Formula & Space group & Functional & Calculated E$_{g}$ (direct) [eV] \\
\hline
OsSnNa$_{2}$O$_{6}$ & P2$_{1}$/c, no. 14 & HSE & 1.09 \\